{"formula": "unsupported (011) nanosheet comprising 6 cationic layers of orthorhombic Pca21-HfO2", "case": "polar axis c, 1×2 cell, with 1 × (O²⁻ added on the positive face and O²⁻ taken off on the negative face) per 74 Å² cell", "xc": "LDA on r2SCAN+rVV10 geometries", "remark": "not checked against measurements; the bare film is only metastable", "energy change relative to the bare film per pair of surface charges added (negative = favorable) [eV]": -2.235}
{"formula": "t-ZrO2 (110) slab in vacuum (P42/nmc, 6 cation layers)", "case": "indexed on a 3.6 × 3.6 × 5.2 Å cell, with 4 H2O taken up on each face per 26 Å² cell", "xc": "one-shot HSE06 on r2SCAN+rVV10 orbitals and geometries", "remark": "the same calculation in r2SCAN+rVV10 missed its lab check; the bare film is only metastable", "energy of adsorption on the initially bare film, per H2O (negative when energetically favoured) [eV]": -1.048}